First-principles data

V2CrPd (P4/mmm) was studied in DFT-r2SCAN, where its density of electronic states at εF equals 0.93 per eV per atom.
MnNiIr2 (I-4m2) was studied in DFT-r2SCAN, where its density of electronic states at εF equals 1.08 per eV per atom.
Within r²SCAN+rVV10, CaHfSb2 (R3m) is found to have a density of electronic states at εF of 0.23 per eV per atom.
Ca3IrCu (Pmmn, No. 59) was studied in DFT-r2SCAN, where its density of electronic states at εF equals 0.32 per eV per atom.